Calculated properties

Calculations on Rb3OI in P63/mmc with r2SCAN and r2SCAN+rVV10 yield a max. polar LO freq. of 305 cm-1.

With HSE06 + spin-orbit coupling, we obtain for electrons in the conduction band of Ca₆Se₅S in C2/m, monoclinic a highest power factor normalised by the relaxation time at 300 K of 10 ×10¹⁰ W/(m K² s), a highest power factor normalised by the relaxation time at 600 K of 29 ×10¹⁰ W/(m K² s) and a highest power factor normalised by the relaxation time at 900 K of 50 ×10¹⁰ W/(m K² s).

Calculations on Mg3BN3 in P4/mmm with r²SCAN yield a max. polar LO freq. of 1835 cm-1.

With r2SCAN + spin-orbit coupling, we obtain for OsGe2 in C2/m (remark: The undoped crystal's own electrons and holes change the coefficient by 10 μV/K or more up to 10²⁰ per cm³ at 300 K, up to 10²⁰ at 600 K and up to 10²¹ at 900 K, and the second set's often at heavier doping and lower temperature too. Those values hang on the overlap, and on giving electrons and holes the same relaxation time. HSE06 gives these bands a gap of 0.22 eV) a Seebeck coefficient S of the undoped material in its most conductive direction at 300 K of 80 μV/K, a Seebeck coefficient S of the undoped material in its most conductive direction at 600 K of 101 μV/K, a Seebeck coefficient S of the undoped material in its most conductive direction at 900 K of 100 μV/K, an intrinsic S at T = 300 K along the principal axis with the second-largest σ of -24 μV/K, an intrinsic S at T = 600 K along the principal axis with the second-largest σ of -40 μV/K and an intrinsic S at T = 900 K along the principal axis with the second-largest σ of -58 μV/K.

Calculations on Zn₂TeSe in P3m1, trigonal with r²SCAN yield a no of 2.648 and a n (E ∥ c) of 2.681.

Calculations on holes in SrZnAsF in P4/nmm, tetragonal with r2SCAN + spin-orbit coupling (remark: The undoped crystal's own electrons and holes change the coefficient by 10 μV/K or more up to 10¹⁸ per cm³ at 900 K, and the second set's often at heavier doping and lower temperature too. Those values hang on the gap, and on giving electrons and holes the same relaxation time. r2SCAN usually makes a gap too narrow. HSE06 gives these bands a gap of 1.42 eV) yield a S at carrier concentration 1e+18 cm⁻³ and T = 300 K of 522 μV/K, a S at carrier concentration 1e+19 cm⁻³ and T = 300 K of 328 μV/K, a S at carrier concentration 1e+20 cm⁻³ and T = 300 K of 165 μV/K and a S at carrier concentration 1e+21 cm⁻³ and T = 300 K of 55 μV/K.

Calculations on EuMoO4F in P21/c with r²SCAN yield a Eu RMS displacement per axis at 298 K of 0.078 Å, a Mo RMS displacement per axis at 298 K of 0.081 Å, an O RMS displacement per axis at 298 K of 0.109 Å and a F RMS displacement per axis at 298 K of 0.115 Å.

With HSE06 + spin-orbit coupling, we obtain for electrons in the conduction band of Cs₂Pd₃Se₄ in Fmmm, orthorhombic a S at carrier concentration 1e+18 cm⁻³ and T = 900 K of -742 μV/K, a S at carrier concentration 1e+19 cm⁻³ and T = 900 K of -543 μV/K, a S at carrier concentration 1e+20 cm⁻³ and T = 900 K of -345 μV/K and a S at carrier concentration 1e+21 cm⁻³ and T = 900 K of -148 μV/K.

Calculations on iridium dioxide in P4₂/mnm, tetragonal with r²SCAN yield a r.m.s. amplitude of thermal vibration of Ir along the c-axis at T = 298 K of 0.038 Å, a square root of the mean-square displacement (MSD) of Ir along an axis normal to c at 298 K of 0.044 Å, a r.m.s. amplitude of thermal vibration of O along the c-axis at T = 298 K of 0.054 Å and a square root of the mean-square displacement (MSD) of O along an axis normal to c at 298 K of 0.067 Å.

Calculations on HfGeS3 in Pnma (at 600 K) with r2SCAN+rVV10 yield a lattice thermal conductivity along [010] of 4.2 W/m-K.

With r2SCAN+rVV10, we obtain for In₅As₃S₃ in Pmm2, orthorhombic (temperature: 600 K) a heat-carrier mean free path (median) of 31 nm, a v_median of heat-carrying phonons of 1.7 km/s and a median τ of heat-carrying phonons of 16 ps.

With r²SCAN, we obtain for Sr2Ag(BO3)2 in C2/m an rms displacement u_rms of Ag along [100] at T = 298 K of 0.112 Å, a b-axis RMS displacement of Ag at 298 K of 0.072 Å, a r.m.s. amplitude of thermal vibration of Ag along the c-axis at T = 298 K of 0.078 Å, an rms displacement u_rms of Sr along [100] at T = 298 K of 0.106 Å, a b-axis RMS displacement of Sr at 298 K of 0.096 Å and a r.m.s. amplitude of thermal vibration of Sr along the c-axis at T = 298 K of 0.090 Å.